DFT results

r²SCAN gives the Hf₂TiCN₂(010) surface (space group Imm2, #44) (9.0-Å-thick slab) a near-Fermi-level density of states (DOS, window half-width ≈ 0.2 eV) of 0.257 states/eV per atom.

GGA-PBEsol gives the MnP-type palladium monosilicide(010) surface (6.9-Å-thick slab) a near-Fermi-level density of states (DOS, window half-width ≈ 0.2 eV) of 0.406 states/eV per atom.

vdW-DF-cx predicts that a sheet of VMoO5 (space group P4/n) (2 layers) has a near-Fermi-level density of states (DOS, window half-width ≈ 0.2 eV) of 0.137 states/eV per atom, a spin polarisation near the Fermi level of 33.58 % and a highest spin moment of any atom of 0.817 Bohr magnetons.

GGA-PBEsol gives the PtNiGeSi(010) surface (space group P2₁/m, #11) (3.6-Å-thick slab) a near-Fermi-level density of states (DOS, window half-width ≈ 0.2 eV) of 0.370 states/eV per atom.

GGA-PBEsol gives a (001) slab of TaW₂ (t_film ≈ 14 Å, surface ∥ parent {110}_cubic) a near-Fermi-level density of states (DOS, window half-width ≈ 0.2 eV) of 0.607 states/eV per atom.

GGA-PBEsol gives the (101̄0) face of MoP (molybdenum phosphide) (space group P6₃/mmc, #194) (5.5-Å-thick slab) a near-Fermi-level density of states (DOS, window half-width ≈ 0.2 eV) of 0.686 states/eV per atom.

LDA predicts that GeSi₄C (space group Imm2, #44) has a near-Fermi-level density of states (DOS, window half-width ≈ 0.2 eV) of 0.050 states/eV per atom.

GGA-PBE gives YbZrSi₂ (space group Amm2, #38) (remark: doubtful) a near-Fermi-level density of states (DOS, window half-width ≈ 0.2 eV) of 0.506 states/eV per atom and a mean Fermi speed of 3.922 10⁵ m/s.

GGA-PBEsol gives the SrCu₂N₂(110) surface (space group P2/m, #10) (7.5-Å-thick slab) a near-Fermi-level density of states (DOS, window half-width ≈ 0.2 eV) of 0.669 states/eV per atom.

WC gives the rocksalt hafnium monocarbide(001) surface (space group Fm3̄m, #225) (9.2-Å-thick slab) a near-Fermi-level density of states (DOS, window half-width ≈ 0.2 eV) of 0.139 states/eV per atom.

PBE+D3(BJ) predicts that Ta₂SnSe₆ (space group C2/m, #12) has a near-Fermi-level density of states (DOS, window half-width ≈ 0.2 eV) of 0.335 states/eV per atom.

vdW-DF-C09 gives WCrGe₂Si₂ (space group Amm2, #38) (remark: doubtful) a near-Fermi-level density of states (DOS, window half-width ≈ 0.2 eV) of 0.177 states/eV per atom.

GGA-PBE gives the (110) surface of B2 CoFe (space group Pm-3m) (8.0 Å film) a near-Fermi-level density of states (DOS, window half-width ≈ 0.2 eV) of 0.687 states/eV per atom, a spin polarisation near the Fermi level of -55.35 % and a highest spin moment of any atom of 2.912 Bohr magnetons.

BLYP predicts that the (11-20) surface of L11 NiCu (space group R-3m) (4.9 Å film) has a near-Fermi-level density of states (DOS, window half-width ≈ 0.2 eV) of 1.240 states/eV per atom, a spin polarisation near the Fermi level of -67.26 % and a highest spin moment of any atom of 0.480 Bohr magnetons.

LDA gives the rocksalt titanium mononitride(001) surface (10.4-Å-thick slab) a near-Fermi-level density of states (DOS, window half-width ≈ 0.2 eV) of 0.409 states/eV per atom.

r²SCAN predicts that the NbWSi₄(100) surface (space group Cmmm, #65) (9.1-Å-thick slab) has a near-Fermi-level density of states (DOS, window half-width ≈ 0.2 eV) of 0.496 states/eV per atom.

GGA-PBE predicts that TaVC (space group P3m1) has a near-Fermi-level density of states (DOS, window half-width ≈ 0.2 eV) of 0.381 states/eV per atom and a mean Fermi speed of 2.604 10⁵ m/s.

GGA-PBE predicts that D019 Ti₃Sn (space group P6₃/mmc, #194) has a near-Fermi-level density of states (DOS, window half-width ≈ 0.2 eV) of 1.079 states/eV per atom.

PW91 gives the Heusler MnAu₂Al(110) surface (6.8-Å-thick slab) a near-Fermi-level density of states (DOS, window half-width ≈ 0.2 eV) of 0.487 states/eV per atom, a spin polarisation near the Fermi level of -16.99 % and a highest spin moment of any atom of 4.365 Bohr magnetons.

PW91 gives ZrTiSiGe (space group P21/m) a near-Fermi-level density of states (DOS, window half-width ≈ 0.2 eV) of 0.370 states/eV per atom.

PW91+SOC predicts that the SnSi₂(110) surface (space group I4/mmm, #139) (7.1-Å-thick slab) (remark: doubtful: the k-mesh, or the interpolation on it, may be too coarse) has a near-Fermi-level density of states (DOS, window half-width ≈ 0.2 eV) of 0.438 states/eV per atom.

LDA predicts that the Heusler Ni₂MnIn(110) surface (6.4-Å-thick slab) has a near-Fermi-level density of states (DOS, window half-width ≈ 0.2 eV) of 0.669 states/eV per atom, a spin polarisation near the Fermi level of -13.72 % and a highest spin moment of any atom of 3.783 Bohr magnetons.

GGA-PBE gives the (100) surface of Co2Al3 (space group C2/m) (14.8 Å film) (remark: doubtful: the cells may differ in a second way, such as a distortion that only some of them made, so their differences needn't come from the stated change) a near-Fermi-level density of states (DOS, window half-width ≈ 0.2 eV) of 0.556 states/eV per atom.

BLYP gives the Cu₂TlSe₂(100) surface (space group I4/mmm, #139) (7.6-Å-thick slab) a near-Fermi-level density of states (DOS, window half-width ≈ 0.2 eV) of 0.547 states/eV per atom.